Computed values

| crystal | functional | remark | 200 °C forward rate constant, log10(k/s⁻¹) | 300 °C forward rate constant, log10(k/s⁻¹) | 400 °C forward rate constant, log10(k/s⁻¹) | log10 of the site-normalized backward rate constant in s⁻¹ at unit coverages, 300 °C |
|---|---|---|---|---|---|---|
| loss of one H atom from adsorbed CH$_{3}$CH$_{2}$CHC to the Ru(10$\bar{1}$5) surface, leaving CH$_{3}$CHCHC* and H* | harmonic transition-state theory on optB88-vdW//rev-vdW-DF2 | the same calculation in rev-vdW-DF2 missed its lab check on barriers | 11.9 | 12.0 | 12.1 | 6.3 |